Calculated properties

RuCuAl<sub>2</sub> in P4/mmm, tetragonal was studied in r²SCAN, where its d<sub>NN</sub>(Ru–Al) equals 2.55 Å and its d<sub>NN</sub>(Cu–Al) equals 2.60 Å.
Within r²SCAN, Sc<sub>4</sub>Ir<sub>2</sub>Pd in R-3m, rhombohedral is found to have a density of states at the Fermi level of 0.51 per eV per atom.
Within r²SCAN, TiNbRh2 in P4/mmm is found to have a reflectance dip wavelength of 440 nm and a reflectance at the dip of 52 %.
Sr<sub>5</sub>Pt<sub>2</sub>Sn in I4/mcm, tetragonal was studied in r²SCAN, where its density of states at the Fermi level equals 0.53 per eV per atom.
SrFeAlO<sub>4</sub> in I-4, tetragonal was studied in HSE06, where its max. abs. magnetic moment per Fe atom (within atomic spheres) equals 3.77 μ_B and its max. abs. magnetic moment per O atom (within atomic spheres) equals 0.16 μ_B.
When ZnIn2Se4 (I-4) is measured, the density is 5.44 g/cm³ (defect chalcopyrite). zinc indium selenide in I-4, tetragonal was studied in r²SCAN+rVV10, where its modulus of rigidity (G) equals 20.1 GPa, its modulus of elasticity equals 51.3 GPa, its lateral contraction ratio ν equals 0.28, its density equals 5.41 g/cm3, its B equals 38.5 GPa and its elastic anisotropy (universal index) equals 1.2.
Fe<sub>5</sub>Ge<sub>2</sub> in P6<sub>3</sub>cm, hexagonal was studied in r²SCAN, where its density of states at the Fermi level equals 0.51 per eV per atom.
Within r²SCAN+rVV10, SrSnTeSe in Pmm2, orthorhombic is found to have a bulk-to-shear modulus ratio of 1.96, a P-wave velocity V<sub>P</sub> of 3.41 km/s, a shear wave velocity of 1.88 km/s, an average sound velocity of 2.09 km/s, a Debye temperature of 194 K and an amorphous limit of the lattice thermal conductivity of 0.39 W/m·K.
Ti<sub>2</sub>AuZn<sub>3</sub> in Fmmm, orthorhombic was studied in r²SCAN, where its density of states at the Fermi level equals 0.44 per eV per atom.
Within r²SCAN, Nb<sub>2</sub>Ni<sub>3</sub>Rh<sub>3</sub> in Pmmm, orthorhombic is found to have an imaginary part of the interband dielectric function at 3 eV of 33 and an imaginary part of the interband dielectric function at 5 eV of 7.9.
Within r²SCAN, Li2SrGeSe4 in I-42m is found to have a number of 4s electrons per germanium atom in filled states of 1.3, a germanium 4s band centre (filled states only, valence band top at zero) of -9.37 eV, a number of 4p electrons per germanium atom in filled states of 2.3, a number of 4p electrons per selenium atom in filled states of 4.9 and a selenium 4p band centre (filled states only, valence band top at zero) of -1.94 eV.
Within r²SCAN, Zr<sub>5</sub>FePb<sub>3</sub> in P6<sub>3</sub>/mcm, hexagonal is found to have a d<sub>NN</sub>(Zr–Fe) of 2.67 Å, a shortest Zr–Zr distance of 2.96 Å and a d<sub>NN</sub>(Zr–Pb) of 3.00 Å.
Within r²SCAN, Sr<sub>2</sub>PtZn<sub>4</sub>Ge<sub>3</sub> in P-4m2, tetragonal is found to have a mean Bader charge on strontium atoms of 1.40 e, a mean Bader charge on platinum atoms of -1.07 e, a mean Bader charge on zinc atoms of 0.15 e and a mean Bader charge on germanium atoms of -0.78 e.
Within r²SCAN, Pd<sub>6</sub>ZnBi in P4/mmm, tetragonal is found to have a mean ε2 over 800–2500 nm (interband only, no Drude term) of 41.
BiNi<sub>2</sub>Te<sub>2</sub> in R-3m, rhombohedral was studied in r²SCAN+rVV10, where its unscreened plasma frequency equals 5.64 eV, its √⟨v_F²⟩ equals 6.19 ×10⁵ m/s, its ρλ equals 10.0 ×10⁻¹⁶ Ω m², its plasma frequency along the direction where it is lowest equals 4.30 eV, its largest principal value of ω<sub>p</sub> equals 6.20 eV and its product of resistivity and electron mean free path along the most favourable axis equals 8.51 ×10⁻¹⁶ Ω m².
Cs<sub>2</sub>Rb<sub>2</sub>CdP<sub>2</sub> in R-3m, rhombohedral was studied in r²SCAN+rVV10, where its average electron effective mass equals 0.31 m_e.
Within HSE06, double perovskite Ba<sub>2</sub>HoSbO<sub>6</sub> (remark: 4f levels left out) is found to have a calculated smallest direct gap of 5.61 eV, a calculated electronic band gap E<sub>g</sub> with SOC included of 5.60 eV and a calculated min. direct gap (incl. SOC) of 5.60 eV.
Within r²SCAN, CaLa<sub>2</sub>Zn in P4/mmm, tetragonal is found to have an imaginary part of the interband dielectric function at 0.5 eV of 61, an imaginary part of the interband dielectric function at 0.75 eV of 49, an imaginary part of the interband dielectric function at 1 eV of 37, an imaginary part of the interband dielectric function at 1.25 eV of 28, an imaginary part of the interband dielectric function at 1.5 eV of 25 and an imaginary part of the interband dielectric function at 2 eV of 14.
Cs<sub>3</sub>Rb<sub>2</sub>I<sub>5</sub> in C2/m, monoclinic was studied in r²SCAN+rVV10, where its hole effective mass m<sub>h</sub>* at 19° from the (100) normal equals 2.7 m_e, its effective mass of holes in the b direction equals 2.8 m_e and its hole eff. mass (19° from c) equals 3.2 m_e.
Within r²SCAN, Y2Ni2Ge3 in Cmcm is found to have a mean Bader charge on yttrium atoms of 1.63 e, a mean Bader charge on nickel atoms of -0.35 e and a mean Bader charge on germanium atoms of -0.86 e.
Within HSE06, iron(III) selenate in P2<sub>1</sub>/c, monoclinic is found to have a calculated band-gap energy of 3.84 eV.
Y<sub>6</sub>Au<sub>2</sub>Se<sub>3</sub>S in C2/m, monoclinic was studied in r²SCAN, where its reflectivity (450 nm) equals 29 %, its reflectivity (550 nm) equals 39 %, its reflectivity (633 nm) equals 44 % and its reflectivity (650 nm) equals 46 %.
cobalt digermanide in I4/mcm, tetragonal was studied in r²SCAN, where its atomic volume equals 13.7 Å³/atom.
MnCuSb<sub>2</sub> in P-3m1, trigonal was studied in r²SCAN, where its magnetic moment equals 0.00 μ_B/atom.
Rb<sub>3</sub>PuV<sub>2</sub>O<sub>8</sub> in P-3m1, trigonal was studied in r²SCAN shifted to the HSE06 gap, where its refractive index extrapolated to infinite wavelength equals 1.93, its high-frequency dielectric constant equals 3.74, its refractive index n (λ = 589 nm) equals 2.07, its long-wavelength birefringence equals 0.013, its double refraction for 589 nm light equals 0.090 and its direct absorption onset at α = 1 μm⁻¹ equals 2.48 eV.
Within r²SCAN, Y<sub>2</sub>PdCu in P2<sub>1</sub>/m, monoclinic (remark: metallic, and in good metals electrons carry most of the heat) is found to have a bulk-to-shear modulus ratio of 3.05, a P-wave velocity V<sub>P</sub> of 4.17 km/s, a shear wave velocity of 1.99 km/s, an average sound velocity of 2.24 km/s, a Debye temperature of 238 K and an amorphous limit of the lattice thermal conductivity of 0.58 W/m·K.
Zr<sub>6</sub>VGa<sub>2</sub> in P-62m, hexagonal was studied in r²SCAN, where its perceptual lightness L* equals 79, its a* coordinate in CIELAB color space equals 1, its b* equals 5 and its C* equals 5.
Sr<sub>3</sub>Rh<sub>4</sub>Ge<sub>4</sub> in I-43m, cubic was studied in r²SCAN, where its average volume of strontium atoms by Bader partitioning equals 18.9 Å³, its average volume of rhodium atoms by Bader partitioning equals 21.4 Å³ and its average volume of germanium atoms by Bader partitioning equals 21.6 Å³.
MoCoSi in P21/m was studied in r²SCAN, where its atomic volume equals 12.5 Å³/atom.
Within r²SCAN, Fr4Pa3Si4O17 in C2/m is found to have a saturation magnetisation μ_0M_s of 0.023 T and a spin polarization ratio at the Fermi level of 100 %.
Within r²SCAN, AgZnCr<sub>4</sub>S<sub>8</sub> in F-43m, cubic is found to have a saturation magnetisation μ_0M_s of 0.50 T and a spin polarization ratio at the Fermi level of 91 %.
Zr(IO<sub>3</sub>)<sub>4</sub> in P4/n, tetragonal was studied in r²SCAN+rVV10, where its splitting of the top two valence bands equals 0.00 eV.